Calculated properties

We ran r²SCAN+D3(BJ) on AgGaSeTe [R3m] (fixed InGaSeTe cell) and found that its mean distance to the nearest neighbour is 2.588 Å and its mean distance from the Ag site to its 4 nearest neighbours is 2.661 Å.